DFT results

Task: estimate the LAK on r2SCAN geometries result for an H atom (of a hydroxyl; nearest O at 0.999 and 1.74 Å; its O has Ga at 1.94 Å (which has 5 O), In at 2.22 Å (6 O), In at 2.53 Å (6 O)) at interstitial H (charge -1; as a hydroxyl; nearest metals In at 2.5 Å, Ga at 2.6 Å, In at 2.8 Å, In at 2.8 Å and Zn at 2.9 Å) in underdense amorphous InGaZnO4 of density 5.53 g/cm³ (remark: such values missed their lab check, which had only other elements; a learned potential made the glass; it may ionize in a larger cell; metals trap two of the electrons, and in HSE06 such forms are almost never as stable as charge +1).
Answer: ²H quadrupole coupling constant C_Q 0.199 MHz and EFG tensor asymmetry 0.05